Computed values

r²SCAN+rVV10 run on Ag6TeS2 [C2/m] finished: onset of interband transitions = 0.42 eV, solar-weighted absorptance of an optically thick sample = 66 %, visible light transmittance of a 10 nm film = 46 %, width of the photon-energy range with hyperbolic dispersion = 0.00 eV, average imaginary part of the interband relative permittivity (800–2500 nm) = 2.9
r2SCAN meta-GGA run on LaAuAs2 [Pnma] finished: V/N = 23 Å³ per atom
r²SCAN+U run on Na2MnFeF7 [Imma] finished: ΔHf = -2.9 eV per atom
r²SCAN+SOC run on Pb4SeBr6 [Imm2] finished: hole-band spin splitting = 31 meV, spin-splitting energy ΔE (CB) = 27 meV, coefficient α of the linear-in-k spin splitting in the conduction band = 0.40 eV Å